(0 1 0) ordered Ga0.75Al0.25Sb surface (space group Cm), 6.5 Å film by DFT-PBEsol → mean distance to the nearest neighbour 2.651 Å, distance between the film's outermost nuclei 4.889 Å, shortest distance between two atoms 2.635 Å
(1 0 0) rutile HfO2 surface (space group P42/mnm), 9.7 Å film by DFT-PBE → mean distance to the nearest neighbour 2.022 Å, distance between the film's outermost nuclei 9.318 Å, shortest distance between two atoms 1.995 Å